## LaNiBN(001) surface (space group P4/nmm, tetragonal), 22.4 Å thin film
DFT-PBEsol results
work function: 2.27 eV

## CoPtNiAl3 (space group C2/m, monoclinic)
MACE-MPA-0 (machine-learned potential) results
remark: without LO-TO splitting
highest zone-center phonon: 346 cm-1

## HfCoNiSi2 (space group I-4m2), neutral Hf vacancy, 25-atom cell, from the pure elements
MACE-MPA-0 (machine-learned potential) results
formation energy: 3.44 eV

## ordered NiGe0.5Si0.5(010) surface (space group P21/m, monoclinic), 6.8 Å thin film
DFT-PBE results
surface energy: 1.58 J/m2